formula, case, theory, remark, result
pristine W(110), "ordered monolayer of the alkyne C14H26 (R-C≡CH → RCC* + ½ H2, R = dodecyl), grafting density 3.54 molecules/nm², 1 per simulation cell", r2SCAN+rVV10 on rev-vdW-DF2 geometries, this kind of calculation missed its lab check; such changes were mostly too negative, change in work function on coating -1.16 eV
pristine Ru(0001), "ordered monolayer of the phosphonic acid C12H24F3O3P (R-PO(OH)2 → RPO3H* + ½ H2, R = 12,12,12-trifluorododecyl), grafting density 4.54 molecules/nm², 2 per simulation cell", optB88-vdW on rev-vdW-DF2 geometries, this kind of calculation missed its lab check; such changes were mostly too negative; noisy by about 0.05 eV, change in work function on coating -1.15 eV
adsorbate-free monoclinic HfO2(-111) surface, "ordered monolayer of the sulfonic acid C4H10O3S (R-SO3H → RSO3* + H*, R = butyl, H* on a surface anion), grafting density 2.29 molecules/nm², 1 per simulation cell", BEEF-vdW on rev-vdW-DF2 geometries, this kind of calculation missed its lab check; such changes were mostly too negative, "change in work function on coating (the step in the vacuum level, with no band bending) -1.25 eV"
pristine Pt(111), "ordered monolayer of the thiol C18H38S (R-SH → RS* + ½ H2, R = octadecyl), grafting density 5 molecules/nm², 1 per simulation cell", optB88-vdW on rev-vdW-DF2 geometries, this kind of calculation missed its lab check; such changes were mostly too negative; noisy by about 0.05 eV, change in work function on coating -2.42 eV
pristine Mo(110), "ordered monolayer of the amine C10H6F17N (R-NH2 → RNH2*, R = 1H,1H,2H,2H-perfluorodecyl), grafting density 3.58 molecules/nm², 1 per simulation cell", optB88-vdW on rev-vdW-DF2 geometries, this kind of calculation missed its lab check; such changes were mostly too negative; noisy by about 0.05 eV, change in work function on coating -1.16 eV
pristine Cu(100), "ordered monolayer of the thiol C11H24OS (R-SH → RS* + ½ H2, R = 11-hydroxyundecyl), grafting density 5.26 molecules/nm², 2 per simulation cell", optB88-vdW on rev-vdW-DF2 geometries, this kind of calculation missed its lab check; without the metal adatoms that real thiolates bind; such changes were mostly too negative; noisy by about 0.05 eV, change in work function on coating -1.16 eV
"β-Si3N4(0001) (6.0 OH/nm², 6.0 NH/nm²)", "ordered monolayer of the silanetriol C12H12O3Si (O-H* + R-Si(OH)3 → O-Si(OH)2R* + H2O, R = biphenyl-4-yl), grafting density 4 molecules/nm², 2 per simulation cell", r2SCAN+rVV10 on rev-vdW-DF2 geometries, this kind of calculation missed its lab check; such changes were mostly too negative; the silanes aren't cross-linked, "change in work function on coating (the step in the vacuum level, with no band bending) -2.34 eV"
surface-hydroxylated alpha-Al2O3(0001) with bridged OH groups at an areal density of 15.3 nm⁻², "ordered monolayer of the silanetriol C18H40O3Si (O-H* + R-Si(OH)3 → O-Si(OH)2R* + H2O, R = octadecyl), grafting density 3.41 molecules/nm², 2 per simulation cell", BEEF-vdW on rev-vdW-DF2 geometries, this kind of calculation missed its lab check; such changes were mostly too negative; the silanes aren't cross-linked, "change in work function on coating (the step in the vacuum level, with no band bending) 1.01 eV"
uncoated Cu2O(111) substrate, "ordered monolayer of the thiol C8H18S (R-SH → RS* + H*, R = octyl, H* on a surface anion), grafting density 4.84 molecules/nm², 3 per simulation cell", r2SCAN+rVV10 on rev-vdW-DF2 geometries, "this kind of calculation missed its lab check; such changes were mostly too negative; a non-stoichiometric surface may be more stable; the molecules pull a cation off the surface, and may etch it", "change in work function on coating (the step in the vacuum level, with no band bending) -1.60 eV"
bare monoclinic ZrO2(-111), "ordered monolayer of the thiol C18H38S (R-SH → RS* + H*, R = octadecyl, H* on a surface anion), 4.51 molecules per nm², 2 per cell", r2SCAN+rVV10 on rev-vdW-DF2 geometries, "this kind of calculation missed its lab check; such changes were mostly too negative; protons moved, so the layer isn't quite the equation's product", "change in work function on coating (the step in the vacuum level, with no band bending) -0.49 eV"
Si(100)-(2×1):H with one H per dimer Si, "ordered monolayer of the alkyne C12H5F17 (Si-H* + R-C≡CH → Si-CH=CHR*, R = 1H,1H,2H,2H-perfluorodecyl), grafting density 2.26 molecules/nm², 2 per simulation cell", optB88-vdW on rev-vdW-DF2 geometries, this kind of calculation missed its lab check; such changes were mostly too negative, "change in work function on coating (the step in the vacuum level, with no band bending) 0.52 eV"
uncoated AlN(10-10) substrate, "ordered monolayer of the thiol C8H18S (R-SH → RS* + H*, R = octyl, H* on a surface anion), grafting density 4.32 molecules/nm², 2 per simulation cell", BEEF-vdW on rev-vdW-DF2 geometries, this kind of calculation missed its lab check; such changes were mostly too negative, "change in work function on coating (the step in the vacuum level, with no band bending) -0.23 eV"
clean TiO2 anatase (101), "ordered monolayer of the sulfonic acid C8H18O3S (R-SO3H → RSO3* + H*, R = octyl, H* on a surface anion), grafting density 2.58 molecules/nm², 1 per simulation cell", rev-vdW-DF2, this kind of calculation missed its lab check; such changes were mostly too negative, "change in work function on coating (the step in the vacuum level, with no band bending) -0.20 eV"
bare Co(0001), "ordered monolayer of the alcohol C4H10O (R-OH → RO* + ½ H2, R = butyl), 4.76 molecules per nm², 1 per cell", rev-vdW-DF2, this kind of calculation missed its lab check; such changes were mostly too negative, change in work function on coating -2.09 eV
Ge(100)-(2×1):H with one H per dimer Ge, "ordered monolayer of the alkene C8H8 (Ge-H* + R-CH=CH2 → Ge-CH2CH2R*, R = phenyl), grafting density 3.13 molecules/nm², 2 per simulation cell", r2SCAN+rVV10 on rev-vdW-DF2 geometries, this kind of calculation missed its lab check; such changes were mostly too negative, "change in work function on coating (the step in the vacuum level, with no band bending) -0.50 eV"
pristine Au(111), "ordered monolayer of the carboxylic acid C13H26O2 (R-COOH → RCOO* + ½ H2, R = dodecyl), grafting density 5.49 molecules/nm², 2 per simulation cell", rev-vdW-DF2, this kind of calculation missed its lab check; such changes were mostly too negative; without the herringbone reconstruction, change in work function on coating -1.03 eV
uncoated TiN(100) substrate, "ordered monolayer of the carboxylic acid C5H10O2 (R-COOH → RCOO* + ½ H2, R = butyl), grafting density 3.74 molecules/nm², 1 per simulation cell", r2SCAN+rVV10 on rev-vdW-DF2 geometries, this kind of calculation missed its lab check; such changes were mostly too negative, change in work function on coating 0.27 eV
bare Ir(111), "ordered monolayer of the phosphonic acid C8H19O3P (R-PO(OH)2 → RPO3H* + ½ H2, R = octyl), 3.93 molecules per nm², 1 per cell", BEEF-vdW on rev-vdW-DF2 geometries, this kind of calculation missed its lab check; such changes were mostly too negative, change in work function on coating -1.92 eV
(101) surface of α-cristobalite SiO2 with a single-silanol density of 4.9 nm⁻², "ordered monolayer of the aminosilane C12H29NSi (O-H* + R-SiMe2(NMe2) → O-SiMe2R* + HNMe2, R = octyl), grafting density 2.45 molecules/nm², 2 per simulation cell", r2SCAN+rVV10 on rev-vdW-DF2 geometries, this kind of calculation missed its lab check; such changes were mostly too negative, "change in work function on coating (the step in the vacuum level, with no band bending) -0.75 eV"